{"compound": "FrBa2Ni2F9", "space_group": "R3m", "method": "r2SCAN+U", "mean Bader effective charge QB of Fr [e]": 0.94, "mean Bader effective charge QB of Ba [e]": 1.74, "mean Bader effective charge QB of Ni [e]": 1.47, "mean Bader effective charge QB of F [e]": -0.82}
{"compound": "In2Rh3Nb", "space_group": "P4/mmm", "method": "r2SCAN meta-GGA", "optical reflectivity R at 450 nm [%]": 50, "optical reflectivity R at 550 nm [%]": 56, "optical reflectivity R at 633 nm [%]": 59, "optical reflectivity R at 650 nm [%]": 59}